DFT results

| Formula | Symmetry | System | Method | Remark | Result |
|---|---|---|---|---|---|
| Fe3Zn6Al4 intermetallic | #194 | - | PBE | - | maximum atom-resolved spin moment 1.690 μB |
| MnCoTi2O6 | R3 | - | PBEsol | not the ground state | maximum atom-resolved spin moment 2.032 μB |
| barium manganese niobium oxide Ba2MnNbO6 | #139 | - | PBE+U | - | maximum atom-resolved spin moment 3.810 μB |
| V7Cu3B2C6 | #191 | - | PBE | - | maximum atom-resolved spin moment 0.000 μB |
| silver lead iron oxide Ag2Pb2Fe3O6 | #12 | - | PBE+U | - | maximum atom-resolved spin moment 3.590 μB |
| manganese iridium iron nitride Mn6IrFeN2 | #225 | - | PBE | doubtful | maximum atom-resolved spin moment 2.874 μB |
| MnCdC2O6 | R-3 | - | HSE03 | - | maximum atom-resolved spin moment 4.275 μB |
| FeCoC2O6 | P-1 | - | PBE+U | - | maximum atom-resolved spin moment 3.770 μB |
| iron tantalum phosphide FeTaP2 | #62 | - | PBE | - | maximum atom-resolved spin moment 0.030 μB |
| cesium silver chromium fluoride CsAgCrF6 | #74 | - | PBE+U | - | maximum atom-resolved spin moment 2.870 μB |
| PdNiAg2 intermetallic | #47 | +0.8% equibiaxial strain in (010) | PBE | - | maximum atom-resolved spin moment 0.443 μB; energy difference ΔE with respect to the unstrained lattice 0.615 meV per atom; average in-plane normal stress (+ tensile, − compressive) 0.728 GPa |
| ilmenite-type MnSnO3 | #148 | - | PBEsol+U | - | maximum atom-resolved spin moment 4.622 μB |